DFT results

GGA-PBEsol gives Al$_{2}$InN$_{4}$Sc (space group I$\bar{4}$) a long-wavelength refractive index n$_{∞}$ averaged over polarisation directions of 2.451 and an extraordinary minus ordinary refractive index of -0.054.

GGA-PBEsol predicts that C$_{2}$K$_{2}$Pd (space group P$\bar{3}$m1) has a long-wavelength refractive index n$_{∞}$ averaged over polarisation directions of 2.381.

GGA-PBEsol predicts that InLu$_{2}$N$_{3}$ (space group P$\bar{3}$m1) has a long-wavelength refractive index n$_{∞}$ averaged over polarisation directions of 3.070.

GGA-PBEsol gives AlBGa$_{2}$N$_{4}$ (space group P$\bar{4}$2m) a long-wavelength refractive index n$_{∞}$ averaged over polarisation directions of 2.345 and an extraordinary minus ordinary refractive index of 0.030.